HSE06 predicts that a N3≡Si• dangling bond near the Si3N4/GaN polar-face interfaces (1.0 Å into the amorphous Si3N4 from interface 2, the N face, (000-1), of GaN against Si3N4, total charge 0, reaction: Si• + H2S → Si-SH + H) (remark: one path at one site in one model; the bonds that change differ from those named; the end was held apart, and is no minimum; the path dips below its end; not checked against measurements) has a FS energy referenced to the separated reactants, neutral dangling bond and gas-phase H2S of 1.61 eV.